Computed values

Q: What does PET-OMat-S+D3(BJ) (machine-learned potential) give for matlockite-type BiOCl (under 4 GPa pressure) (remark: without LO-TO splitting)?
A: The highest optical phonon frequency at Γ is 495 cm-1.

As measured, Zn (P63/mmc) has a highest zone-centre phonon of 4.57 THz (hcp, 80 K, Γ3+ mode).
Task: estimate the PET-OMat-S (machine-learned potential) result for hexagonal close-packed Zn (remark: without LO-TO splitting).
Answer: highest optical phonon frequency at Γ 169 cm-1

Task: estimate the MACE-MPA-0 (machine-learned potential) result for B2 NiZn (remark: without LO-TO splitting).
Answer: highest optical phonon frequency at Γ 214 cm-1

Q: What does PET-MAD-S 1.6 (machine-learned potential) give for HfZrC2 in P4/mmm (-3.6% uniaxial strain along [001], other dimensions held) (remark: without LO-TO splitting)?
A: The highest optical phonon frequency at Γ is 614 cm-1.